DFT results

r2SCAN run on CaInGa (space group P-6m2, No. 187) finished: permittivity at 633 nm (ε1) = 9.5, permittivity at 633 nm (ε2) = 58
r2SCAN run on SrRhPtGe2 (space group I-4m2, No. 119) finished: permittivity at 633 nm (ε1) = -0.93, permittivity at 633 nm (ε2) = 14
r2SCAN run on Pd6CuAs (space group I4/mmm) finished: permittivity at 633 nm (ε1) = -6.6, permittivity at 633 nm (ε2) = 18
r2SCAN run on LaRu2Sn2 (space group I4/mmm) finished: permittivity at 633 nm (ε1) = 2.3, permittivity at 633 nm (ε2) = 15
r2SCAN run on Ca2MgAu4Sn3 (space group P-4m2, No. 115) finished: permittivity at 633 nm (ε1) = -2.2, permittivity at 633 nm (ε2) = 14
r2SCAN run on Al (aluminum) (space group P-62m, No. 189) finished: permittivity at 633 nm (ε1) = -60, permittivity at 633 nm (ε2) = 17
r2SCAN run on HfIrCu4 (space group F-43m) finished: permittivity at 633 nm (ε1) = 4.6, permittivity at 633 nm (ε2) = 18
r2SCAN run on TaNb2C3 (space group C2/m, No. 12) finished: permittivity at 633 nm (ε1) = -4.7, permittivity at 633 nm (ε2) = 9.6
r2SCAN run on CaPd2Au5 (space group Pbam, No. 55) finished: permittivity at 633 nm (ε1) = -5.7, permittivity at 633 nm (ε2) = 16
r2SCAN run on MgPd6In5 (space group Cmmm, No. 65) finished: permittivity at 633 nm (ε1) = -5.7, permittivity at 633 nm (ε2) = 3.4
r2SCAN run on TiNbGe2Sb2 (space group P4mm, No. 99) finished: permittivity at 633 nm (ε1) = 23, permittivity at 633 nm (ε2) = 21
r2SCAN run on Sr2P3 (space group Pnna, No. 52) finished: permittivity at 633 nm (ε1) = 6.9, permittivity at 633 nm (ε2) = 6.9
r2SCAN run on HfFe6Ge6 (space group P6/mmm, No. 191) finished: permittivity at 633 nm (ε1) = 7.7, permittivity at 633 nm (ε2) = 25
r2SCAN run on Sc4GaTe2Se (space group P2/m, No. 10) finished: permittivity at 633 nm (ε1) = 2.5, permittivity at 633 nm (ε2) = 9.9
r2SCAN run on Sc4PS4 (space group I4/m) finished: permittivity at 633 nm (ε1) = 7.3, permittivity at 633 nm (ε2) = 4.7
r2SCAN+rVV10 run on Tl3Ag2PaSe6 (space group C2/m) finished: permittivity at 633 nm (ε1) = 7.3, permittivity at 633 nm (ε2) = 9.8
r2SCAN run on CuAg2Zn3 (space group Cmmm, No. 65) finished: permittivity at 633 nm (ε1) = -13, permittivity at 633 nm (ε2) = 3.8
r2SCAN run on RhZn2Ge2 (space group C2/m, No. 12) finished: permittivity at 633 nm (ε1) = -2.5, permittivity at 633 nm (ε2) = 27
r2SCAN run on Ni2PdGa (space group P4/mmm, No. 123) finished: permittivity at 633 nm (ε1) = -14, permittivity at 633 nm (ε2) = 28
r2SCAN run on La2Ir2Si2C (space group C2/m) finished: permittivity at 633 nm (ε1) = 6.2, permittivity at 633 nm (ε2) = 16
r2SCAN run on La5Ni2Ga (space group I4/mcm) finished: permittivity at 633 nm (ε1) = -8.0, permittivity at 633 nm (ε2) = 21
r2SCAN run on CaYIn4 (space group Pmmm, No. 47) finished: permittivity at 633 nm (ε1) = -6.0, permittivity at 633 nm (ε2) = 28
r2SCAN run on La2MgPt3P4 (space group P-4m2, No. 115) finished: permittivity at 633 nm (ε1) = 6.3, permittivity at 633 nm (ε2) = 14
r2SCAN run on YAgGa (space group P-6m2) finished: permittivity at 633 nm (ε1) = -4.6, permittivity at 633 nm (ε2) = 19